Computed values

compound	symmetry	system	lab value	theory	remark	largest local spin magnetic moment μ_spin [Bohr magnetons]
tetragonal N4PbSi2	I-42d	point defect Ga_{Pb}, substituted fraction x = 1/4	-	PBE	-	0.056
orthorhombic BGaNP	Pmn2_1	point defect Mn_{B}, substituted fraction x = 1/8	-	PBEsol	doubtful: two programs disagree under PBEsol	1.641
CaIrO3	Cmcm	-	-	r2SCAN	doubtful	0.431
rhombohedral LaO6RuSr2	R-3	point defect Hf_{La}, substituted fraction x = 1/4	-	PBEsol	not the ground state	1.463
monoclinic FeH4MnO4	P2/m	two-dimensional (2D) nanosheet, 2 layers thick	-	rVV10	not the ground state	4.169
orthorhombic O6Si2Ti	C222	point defect Sb_{Si}, 25% Sb doping	-	PBE	-	0.406
BiI3-type Cl3Fe	-	two-dimensional (2D) nanosheet, 2 layers thick	-	rev-vdW-DF2	not the ground state	3.841
rhombohedral BiFeO3	R3c	-	ordered moment = 3.75 μB (R3c, for Fe)	PBEsol	-	3.633